Calculated properties

Formula; Symmetry; System; Functional; Result
MgTiZr2; #123; (110) facet, 8.5 Å thick layer; r²SCAN; "mean nearest-neighbour distance 2.914 Å; z_max − z_min of the slab's atomic positions 6.695 Å; closest atom–atom distance 2.811 Å"
KRbSe5; #8; neutral selenium-site vacancy (5-fold site), supercell size: 28 atoms; r²SCAN; "theoretical largest spacing between adjacent energy levels near the Fermi level 1.240 eV; theoretical E_gap (HOMO-LUMO) 1.240 eV"